DFT results

Ge dangling bond (backed by two Si and one Ge) with added OH near the interface of SiO2 on relaxed Si0.5Ge0.5(001), 0.9 Å from interface 1 on the Si$_{0.5}$Ge$_{0.5}$ side by r2SCAN (remark: one site in one model; one charge is only metastable; a lower structure may be missing; the passivant also bonds to other atoms; a lower electronic state wasn't relaxed; its rebonding leaves an atom further out short of a bond; the same calculation in HSE06 missed its lab check) => thermodynamic charge transition level ε(+2/+1) referenced to the Si$_{0.5}$Ge$_{0.5}$ valence band maximum -0.27 eV, thermodynamic charge transition level ε(+2/0) referenced to the Si$_{0.5}$Ge$_{0.5}$ valence band maximum -0.48 eV